DFT results

Co (Fm-3m), Mn-H pair (Mn on Co's site and interstitial H), 108-site supercell, 3.05 Å apart, sharing 3 host neighbours, H beside 6 Co / r2SCAN / magnetic moment of Mn 3.46 μB / magnetic moment of H 0.02 μB
InP (F-43m), Mn on In's site at the intrinsic stacking fault on (111), charge -1 / r²SCAN (VASP) / magnetic moment of Mn (on the site nearest the fault plane) 4.24 μB / magnetic moment of Mn (far from the fault) 4.23 μB
AlTi2N (P6_3/mmc), Mn_i / r2SCAN / magnetic moment of Mn 2.71 μB / relaxation volume 11.2 Å³ / shortest Mn-Al distance 2.25 Å / shortest Mn-Ti distance 2.56 Å
Rh (elemental rhodium) (Fm-3m), solute Mn on the (111) surface, unreconstructed, with the B step (close-packed, with a triangular microfacet), on the vicinal (332) surface with terraces 12.3 Å wide, one Mn per 8.0 Å of step, with Mn as an adatom on the terrace, in an hcp hollow / RPBE on rescaled PBEsol geometries / magnetic moment of Mn 4.0 μB